Computed values

Formula; System; Theory; Remark; Hopping barrier to a neighbouring vacant Ta site [eV]; ΔEa vs Ta self-diffusion, vacancy hop (barrier difference − binding) [eV]
magnesium in place of an tantalum atom in amorphous Ta₇₅Si₂₅; site average; r2SCAN meta-GGA; "not checked against measurements; a learned potential made the glass; some hops end in hardly any well; sites were chosen for an easy hop of the host's atom"; 0.17; -0.70